borophosphosilicate glass (Si28B6P4O75, B:P:Si = 3:2:14), reaction P=O + HF → P(F)-OH of one molecule with one P=O bond, reaction at one representative 1.45 Å bond, the attacked phosphorus lying 1.45, 1.54, 1.57 and 1.60 Å from its four bonded O atoms, the double-bonded oxygen joined to 1 P
functional: rev-vdW-DF2 on r2SCAN+rVV10 geometries
remark: not checked against measurements; the glass is a bond-switching model
ΔE(free molecule + empty glass → pre-reaction complex): -0.10 eV

gas-phase DEA channel SiH2(CF3) + e⁻ → SiH2 + CF3⁻
functional: PBE0-D3(BJ)//ωB97X-D3(BJ)
remark: not checked against measurements
Eth (thermochemical, 0 K): 1.19 eV